Task: estimate the r²SCAN result for Sr4Al6O12Se (space group I-43m).
Answer: Raman shift of the strongest line 97 cm⁻¹, area percentage of the strongest Raman peak 38, Raman efficiency of the strongest peak 46 ×10⁻⁹ per cm per sr, total Raman scattering efficiency 120 ×10⁻⁹ per cm per sr and average electronic contribution to the dielectric constant 2.76

Q: What does r²SCAN give for CaO6V2 (space group #15)?
A: The Raman shift of the strongest line is 986 cm⁻¹, the area percentage of the strongest Raman peak is 33, the Raman efficiency of the strongest peak is 280 ×10⁻⁹ per cm per sr, the total Raman scattering efficiency is 850 ×10⁻⁹ per cm per sr and the average electronic contribution to the dielectric constant is 3.33.